Calculated properties

Q: What does r2SCAN give for GeZrTiOx glass (Ge:Zr:Ti = 79:12:9) (remark: a learned potential made the glass)?
A: The static dielectric constant is 7.45.

Task: estimate the HSE06 result for silicon yttrium aluminum oxynitride glass (Si₀.₅₆Y₀.₂₆Al₀.₁₈O₁.₃₁₇N₀.₃₀₉) (remark: a learned potential made the glass).
Answer: calculated gap with tail states 4.68 eV

Q: What does r2SCAN+rVV10 give for Hf₀.₅W₀.₂₇Ba₀.₂₃O₂.₀₄ glass (remark: a learned potential made the glass)?
A: The density is 7.366 g/cm³, the Young's modulus is 64.1 GPa, the mean coordination of the cations is 6.29, the mean bond length is 2.248 Å and the formation energy is -3.20 eV/atom.

Task: estimate the r2SCAN+rVV10 result for La₀.₅₉Si₀.₃Al₀.₁₁O₁.₆₅ glass (remark: a learned potential made the glass).
Answer: density 5.020 g/cm³, Young's modulus 80.9 GPa, mean coordination of the cations 5.84, mean bond length 2.268 Å and formation energy -3.50 eV/atom

Task: estimate the r2SCAN+rVV10 result for Zr₀.₅₆Al₀.₁₇Hf₀.₁₇Y₀.₁O₁.₈₆ glass (remark: a learned potential made the glass).
Answer: density 5.886 g/cm³, Young's modulus 140 GPa, mean coordination of the cations 6.17, mean bond length 2.104 Å and formation energy -3.63 eV/atom

Q: What does r2SCAN+rVV10 give for amorphous Sn53Al24Si23 oxide (remark: a learned potential made the glass)?
A: The density is 4.834 g/cm³, the Young's modulus is 109 GPa, the mean coordination of the cations is 5.05, the mean bond length is 1.926 Å and the formation energy is -2.29 eV/atom.

Task: estimate the r2SCAN+rVV10 result for Se₀.₃₂Ge₀.₃₁As₀.₁₉Te₀.₁₈ glass (remark: a learned potential made the glass).
Answer: density 4.795 g/cm³, Young's modulus 22.7 GPa, mean coordination 2.81, mean bond length 2.499 Å and formation energy -0.0473 eV/atom

Q: What does r2SCAN with HSE06's shift give for amorphous Ge28Te60Se12 (remark: a learned potential made the glass)?
A: The refractive index at 1550 nm is 4.119.